First-principles data

- Ni1 Ru1 (space group P4/mmm), -1.5% [100] uniaxial strain: GGA-PBEsol c-axis length 3.655 angstrom, crystal density 11.19 g/cm3, mean nearest-neighbour distance 2.523 angstrom, shortest Ni–neighbor distance in the first coordination shell 2.523 angstrom, distance from Ni to its farthest first-shell neighbor 2.571 angstrom, mean ε_trans 0.523 %
- IrCo3 (space group P-6m2), +2% biaxial strain in the (0001) plane: GGA-PBEsol total magnetic moment per atom 1.26 μB per atom
- In4Ga2P3As3 (space group Cm), -1.5% biaxial strain in the (001) plane: PET-MAD-S 1.6 (machine-learned potential) volume per atom 24.6 Å³/atom
- Ge1 Si1 Ti1 Zr1 (space group Pm), P = 12 GPa: GGA-PBE volume per atom 15.9 Å³/atom
- Al1 Ga1 N2 (space group P3m1), biaxially strained by -2% in the (0001) plane: GW (G0W0@PBE) theoretical band-gap energy 4.38 eV
- Ge1 Ru2 Si1 (space group P21), +0.8% [010] uniaxial strain: GGA-PBE ΔE vs. the undeformed cell 0.365 meV per atom, uniaxial stress (+ tensile, − compressive) 1.201 GPa
- Rb3BiCl6 (space group Fm-3m): LDA theoretical smallest valence-to-conduction band gap at the same k-point 3.681 eV
- Br1 Cs1 I2 Sn1 (space group P4/mmm), biaxially strained by +2.4% in the (001) plane, cell otherwise fixed: revPBE theoretical band-gap energy 0.80 eV; vs experiment: unstrained Br1 Cs1 I2 Sn1 (phase not stated): optical gap 1.37 eV (Tauc plot)
- Br2 N2 Ni1 V1 (space group P-6m2), at the lattice parameters of FeVN2Br2: rev-vdW-DF2 mean nearest-neighbour distance 2.087 angstrom, average Ni-site bond length (6 nearest neighbors) 2.513 angstrom
- La3Ti2FeO9 (space group P4/mmm), at 16 GPa: r²SCAN theoretical band-gap energy 0.00 eV
- ilmenite-type cadmium metastannate: HSE06@PBE theoretical smallest valence-to-conduction band gap at the same k-point 2.749 eV; vs experiment: band gap 3.07 eV (ilmenite)
- N3 Nb1 Ta1 Ti1 (space group Imm2), +0.5% [010] uniaxial strain: r²SCAN distance from Ti to its farthest first-shell neighbor 2.190 angstrom, mean ε_trans -0.109 %
- As1 In5 N2 Sb2 (space group C2): PET-MAD-S 1.6 (machine-learned potential) incompressibility 69 GPa
- Nb4CN3 (space group Cmmm), +3.38% shear strain between [001] and [010]: SevenNet-0 (machine-learned potential) ΔE vs. the undeformed cell 1.898 meV per atom, τ_shear 1.635 GPa
- Al1 In1 N2 Ti4 (space group P-6m2), biaxially strained by +2.4% in the (11-20) plane, cell otherwise fixed: GGA-PBEsol mean nearest-neighbour distance 2.300 angstrom, shortest Al–neighbor distance in the first coordination shell 2.889 angstrom, distance from Al to its farthest first-shell neighbor 3.064 angstrom
- magnesite (magnesium carbonate), biaxially strained by +3% in the (0001) plane, cell otherwise fixed: revPBE theoretical band-gap energy 5.07 eV